DFT results

harmonic transition-state theory on r2SCAN+rVV10//rev-vdW-DF2 gives the splitting of surface-bound cyclo[C(CO)CHCHCHCH] into the adsorbed fragments cyclo[CCHCHCHCH] and CO on rhodium (100) (remark: the same calculation in rev-vdW-DF2 missed its lab check on barriers) a log10 of the forward rate constant in s⁻¹ (200 °C) of 5.5, a log10 of the forward rate constant in s⁻¹ (300 °C) of 7.0, a log10 of the forward rate constant in s⁻¹ (400 °C) of 8.0, a log10 of the backward rate constant in s⁻¹ (300 °C, per site at unit coverages) of 4.0 and a log10 of the reaction probability per collision from the gas (300 °C) of 0.0.
harmonic transition-state theory on optB88-vdW//rev-vdW-DF2 predicts that surface decomposition of PF2* to PF* + F* on the Si termination of Mo5Si3(110) (remark: the same calculation in rev-vdW-DF2 missed its lab check on barriers) has a log10 of the forward rate constant in s⁻¹ (200 °C) of 4.0, a log10 of the forward rate constant in s⁻¹ (300 °C) of 5.5, a log10 of the forward rate constant in s⁻¹ (400 °C) of 6.6 and a log10 of the backward rate constant in s⁻¹ (300 °C, per site at unit coverages) of 4.0.
harmonic transition-state theory on r2SCAN+rVV10//rev-vdW-DF2 predicts that the elementary step Si2Cl6* → SiCl2SiCl3* + Cl* on the Cp-precovered (3.4 per nm²) Si-terminated CoSi2(111) surface (surface cell area 1.49 nm²) (remark: the same calculation in rev-vdW-DF2 missed its lab check on clean surfaces' barriers; the surface itself rearranges; the search may have missed a lower arrangement of the layer; the barrier may be too low, as DFT didn't follow the whole path; may be too fast, as any rise to the separated fragments isn't counted) has a log10 of the forward rate constant in s⁻¹ (200 °C) of -1.8, a log10 of the forward rate constant in s⁻¹ (300 °C) of 0.8, a log10 of the forward rate constant in s⁻¹ (400 °C) of 2.6 and a log10 of the reaction probability per collision from the gas (300 °C, if the layer doesn't block it) of -11.3.
harmonic transition-state theory on RPBE//rev-vdW-DF2 predicts that the reaction AlH3(N(CH3)3)* → AlH2(N(CH3)3)* + H* on Al-terminated Al3Ti(110) precovered with 15.0 F per nm² (1.4 nm² cell) (remark: the surface itself rearranges; the layer rearranges into a lower form than its reference; an adsorbed state may be short-lived; it may split as it lands; the layer has a lower arrangement that the search missed; the barrier may be far too high, as the path may not begin at the reactant's lowest pose; counts from the reactant's rearranged layer; the top may be too high, as its layer is in a higher form than the reactant's; may include a further rebuilding of the surface; may be too fast, as any rise to the separated fragments isn't counted) has a log10 of the forward rate constant in s⁻¹ (200 °C) of -4.1, a log10 of the forward rate constant in s⁻¹ (300 °C) of -1.4 and a log10 of the forward rate constant in s⁻¹ (400 °C) of 0.5.
harmonic transition-state theory on optB88-vdW//rev-vdW-DF2 gives the reaction MoCp(CO)2(NO)* + O* → Mo(cyclo[CCHCHCHCH])(CO)2(NO)* + OH* on Mo(110) precovered with 11.4 O per nm² (surface cell area 1.75 nm²) (remark: the same calculation in rev-vdW-DF2 missed its lab check on clean surfaces' barriers; the layer rearranges into a higher form than its reference, and a lower one may exist; the layer rearranges into a lower form than its reference; the layer has a lower arrangement that the search missed; may be too fast, as any rise to the separated fragments isn't counted) a log10 of the forward rate constant in s⁻¹ (200 °C, per site at unit coverages) of -9.1, a log10 of the forward rate constant in s⁻¹ (300 °C, per site at unit coverages) of -5.2 and a log10 of the forward rate constant in s⁻¹ (400 °C, per site at unit coverages) of -2.5.
harmonic transition-state theory on rev-vdW-DF2 predicts that the elementary step SiH3N(CH3)2(ads) → SiH2N(CH3)2(ads) + H(ads) on N(CH3)2-precovered (3.8 nm⁻²) δ-Ni2Si(100) with Ni termination, indexed in the b < a < c setting (surface cell area 1.05 nm²) (remark: this method missed its lab check on clean surfaces' barriers; the surface itself rearranges; the layer rearranges into a higher form than its reference, and a lower one may exist; may be too fast, as any rise to the separated fragments isn't counted) has a log10 of the forward rate constant in s⁻¹ (200 °C) of 12.2, a log10 of the forward rate constant in s⁻¹ (300 °C) of 12.4, a log10 of the forward rate constant in s⁻¹ (400 °C) of 12.5 and a log10 of the reaction probability per collision from the gas (300 °C, if the layer doesn't block it) of 0.0.
harmonic transition-state theory on rev-vdW-DF2 gives Ti(C6H6)2* → Ti(C6H6)* + C6H6* on silicon-terminated C54-TiSi2(111) with 8.8 preadsorbed Cl/nm² (surface cell area 1.82 nm²) (remark: this method missed its lab check on clean surfaces' barriers; the surface itself rearranges; an adsorbed state may be short-lived; the layer has a lower arrangement that the search missed; the barrier may be far too high, as the path may not begin at the reactant's lowest pose; the layer rearranges into a higher form than its reference, and a lower one may exist; may include a further rebuilding of the surface; DFT didn't follow the whole path; may be too fast, as any rise to the separated fragments isn't counted) a log10 of the forward rate constant in s⁻¹ (200 °C) of 8.0, a log10 of the forward rate constant in s⁻¹ (300 °C) of 8.8 and a log10 of the forward rate constant in s⁻¹ (400 °C) of 9.4.
harmonic transition-state theory on optB88-vdW//rev-vdW-DF2 gives the reaction SiHC(CH3)(NCH3)2* → Me-amd* + SiH* on Ni/Si-terminated NiSi(010) (axes b < a < c) (Me-amd: N,N'-dimethylacetamidinate) (remark: the same calculation in rev-vdW-DF2 missed its lab check on barriers) a log10 of the forward rate constant in s⁻¹ (200 °C) of 9.7, a log10 of the forward rate constant in s⁻¹ (300 °C) of 10.3, a log10 of the forward rate constant in s⁻¹ (400 °C) of 10.8 and a log10 of the backward rate constant in s⁻¹ (300 °C, per site at unit coverages) of 1.2.
harmonic transition-state theory on rev-vdW-DF2 gives the reaction Co(iPr-amd)2* → Co(CH3CH(CH3)NC(CH3)NC(CH3)CH3)(iPr-amd)* + H* on Co/Si-terminated CoSi(100) precovered with 20.5 Co per nm² (1.56 nm² cell, iPr-amd: N,N'-diisopropylacetamidinate) (remark: this method missed its lab check on clean surfaces' barriers; may be too fast, as any rise to the separated fragments isn't counted) a log10 of the forward rate constant in s⁻¹ (200 °C) of 6.5, a log10 of the forward rate constant in s⁻¹ (300 °C) of 7.6, a log10 of the forward rate constant in s⁻¹ (400 °C) of 8.4 and a log10 of the reaction probability per collision from the gas (300 °C) of 0.0.
harmonic transition-state theory on RPBE//rev-vdW-DF2 gives the reaction NH3* → NH2* + H* on Ir(111) precovered with 2.5 Me-amd per nm² (1.61 nm² cell, Me-amd: N,N'-dimethylacetamidinate) a log10 of the forward rate constant in s⁻¹ (200 °C) of 3.4, a log10 of the forward rate constant in s⁻¹ (300 °C) of 5.1, a log10 of the forward rate constant in s⁻¹ (400 °C) of 6.3 and a log10 of the backward rate constant in s⁻¹ (300 °C, per site at unit coverages) of 6.1.
harmonic transition-state theory on r2SCAN+rVV10//rev-vdW-DF2 gives Cl elimination from cyclo[C(CH3)(SiCl)CHCHCHCH]* to cyclo[C(CH3)(Si)CHCHCHCH]* + Cl* on HfSi(210) with Si termination (axes b < c < a) (remark: the same calculation in rev-vdW-DF2 missed its lab check on barriers) a log10 of the forward rate constant in s⁻¹ (200 °C) of 9.7, a log10 of the forward rate constant in s⁻¹ (300 °C) of 10.2, a log10 of the forward rate constant in s⁻¹ (400 °C) of 10.6 and a log10 of the backward rate constant in s⁻¹ (300 °C, per site at unit coverages) of 10.7.
harmonic transition-state theory on r2SCAN+rVV10//rev-vdW-DF2 gives the surface reaction Co(CH2CHCH2)(CO)3(ads) + O(ads) → Co(CH2CHCH)(CO)3(ads) + OH(ads) on Co(0001) (remark: the same calculation in rev-vdW-DF2 missed its lab check on barriers; a ligand is bound by another atom than usual; its magnetic state may differ from rev-vdW-DF2's) a log10 of the forward rate constant in s⁻¹ (200 °C, per site at unit coverages) of 4.8, a log10 of the forward rate constant in s⁻¹ (300 °C, per site at unit coverages) of 6.3 and a log10 of the forward rate constant in s⁻¹ (400 °C, per site at unit coverages) of 7.3.